Calculated properties

(11-20)-oriented rhombohedral Ga3AlP3Sb surface (R3m), 6.0 Å thin film by HSE => mean nearest-neighbour (NN) spacing 2.381 Å, extent of the slab's atomic coordinates along the surface normal 4.969 Å, separation of the closest pair of atoms 2.317 Å
(100)-oriented tetragonal Mg2AuGaSe4 surface (I-42m), 5.9 Å thin film by HSE => mean nearest-neighbour (NN) spacing 2.380 Å, extent of the slab's atomic coordinates along the surface normal 6.442 Å, separation of the closest pair of atoms 2.305 Å
(010)-oriented monoclinic Mg2HgSe3 surface (Cc), 6.4 Å thin film by HSE => mean nearest-neighbour (NN) spacing 2.531 Å, extent of the slab's atomic coordinates along the surface normal 4.455 Å, separation of the closest pair of atoms 2.507 Å
Sc2TiAs3 (I4/mmm), (110) surface, 8.0 Å film by r²SCAN => mean nearest-neighbour (NN) spacing 2.607 Å, extent of the slab's atomic coordinates along the surface normal 5.686 Å, separation of the closest pair of atoms 2.431 Å
Ta6WC7 (C2/m), (100) surface, 9.8 Å film by r²SCAN => mean nearest-neighbour (NN) spacing 2.090 Å, extent of the slab's atomic coordinates along the surface normal 9.241 Å, separation of the closest pair of atoms 2.015 Å
(100)-oriented tetragonal BaCa surface (P4/nmm), 14.0 Å thin film by r²SCAN => mean nearest-neighbour (NN) spacing 4.026 Å, extent of the slab's atomic coordinates along the surface normal 12.34 Å, separation of the closest pair of atoms 3.923 Å
(100)-oriented tetragonal LaIrPtSi2 surface (P4/nmm), 6.3 Å thin film by r²SCAN => mean nearest-neighbour (NN) spacing 2.533 Å, extent of the slab's atomic coordinates along the surface normal 4.515 Å, separation of the closest pair of atoms 2.338 Å
(11-20)-oriented hexagonal Hf4AuGaN2 surface (P-6m2), 4.8 Å thin film by r²SCAN => mean nearest-neighbour (NN) spacing 2.294 Å, extent of the slab's atomic coordinates along the surface normal 3.704 Å, separation of the closest pair of atoms 2.062 Å
(11-20)-oriented hexagonal Ce2In surface (P63/mmc), 8.1 Å thin film by GGA-PBEsol => mean nearest-neighbour (NN) spacing 3.069 Å, extent of the slab's atomic coordinates along the surface normal 5.660 Å, separation of the closest pair of atoms 2.927 Å
Sr2La4Sn3O2 (I4/mmm), (101) surface, 9.7 Å film by r²SCAN => mean nearest-neighbour (NN) spacing 2.718 Å, extent of the slab's atomic coordinates along the surface normal 8.686 Å, separation of the closest pair of atoms 2.442 Å
(100)-oriented tetragonal Rh8In surface (I4/mmm), 8.1 Å thin film by r²SCAN => mean nearest-neighbour (NN) spacing 2.622 Å, extent of the slab's atomic coordinates along the surface normal 6.630 Å, separation of the closest pair of atoms 2.543 Å
(11-20)-oriented trigonal Ir2Co3Ag surface (P3m1), 6.6 Å thin film by GGA-PBEsol => mean nearest-neighbour (NN) spacing 2.438 Å, extent of the slab's atomic coordinates along the surface normal 5.785 Å, separation of the closest pair of atoms 2.301 Å